DFT results

ordered NaBr0.5I0.5 [Imma, #74]; PBEsol; volume: 29.4 Å³ per atom
Ta4AlPb [I422, #97]; PBEsol; formation energy: 0.31 eV per atom